Computed values

wurtzite GaN, point defect Ga_N, total spin moment of 2 μB in the 0 charge state and 1 μB in the -1 charge state by HISS (remark: the carrier changes its orbital on the way; from an extrapolated curve; such barriers missed their lab check, and real ones can be far lower) -> classical capture barrier from the configuration-coordinate curves (electron capture at charge 0) 0.07 eV
polar orthorhombic HfO₂ (No. 29), point defect Ta_Hf, total spin moment of 0 μB in the +1 charge state and 1 μB in the 0 charge state by HISS (remark: such barriers missed their lab check, and real ones can be far lower) -> classical capture barrier from the configuration-coordinate curves (electron capture at charge +1) 0.18 eV, Marcus capture barrier (electron capture at charge +1) 0.15 eV
β-Si3N4 (P63/m), interstitial N, net spin 1 μB at charge 0 and 0 μB at charge -1, in a metastable form at charge 0 by HISS (remark: such barriers missed their lab check, and real ones can be far lower) -> classical capture barrier from the configuration-coordinate curves (electron capture at charge 0) 1.84 eV, Marcus capture barrier (electron capture at charge 0) 0.93 eV, Marcus capture barrier (hole capture at charge -1) 0.08 eV
diamond cubic Si (No. 227), Cᵢ-Ga_Si, total magnetization (μB): 0 for q = +1, 1 for q = 0, metastable minimum for q = +1 by DD-r2SCAN (remark: one charge would lose its carrier to a band; such barriers missed their lab check, and real ones can be far lower) -> classical capture barrier from the configuration-coordinate curves (hole capture at charge 0) 0.13 eV, Marcus capture barrier (hole capture at charge 0) 0.13 eV